- AgCTi3 [Pm-3m, cubic]: r²SCAN bulk modulus K 165 GPa
- La3CoGa [C2/m]: r²SCAN magnetization M 0.0 μB/atom
- Dion–Jacobson O10RbSr2Ta3: r²SCAN m* of holes parallel to the (001) plane 2.4 m_0, c-axis hole effective mass 32 m_0
- C13H10Cl2N2PtS [P-1, triclinic]: r2SCAN+rVV10 mean atomic volume 11 Å3/atom
- CoGa8Sm2 [P4/mmm, tetragonal]: r²SCAN spectral width of the hyperbolic regime 0.00 eV, avg. Im ε_inter for λ from 800 to 2500 nm 37
- Ba3In3Sr2 [Immm, orthorhombic]: r²SCAN (remark: metallic, and in good metals electrons carry most of the heat) bulk/shear modulus ratio 1.49, longitudinal sound velocity vL 2.82 km s⁻¹, sound velocity vT (shear mode) 1.68 km s⁻¹, mean sound speed 1.86 km s⁻¹, Debye characteristic temperature 158 K, minimum phonon thermal conductivity 0.28 W m-1 K-1
- CaCl6CsIn [P312, trigonal]: r2SCAN+rVV10 me* (DOS) 0.90 m_0, electron effective density of states (Nc) at 300 K 2.1e+19 cm⁻³, energy separation to the next conduction band 2.43 eV, effective mass of a hole (m*h) 22 m_0, density-of-states mass md* for holes 25 m_0, effective density of states for holes at T = 300 K 3.2e+21 cm⁻³
- SbTeY2 [R3m, rhombohedral]: r2SCAN+rVV10 wavelength of the dip in R(λ) 720 nm, reflectivity at the dip 26 %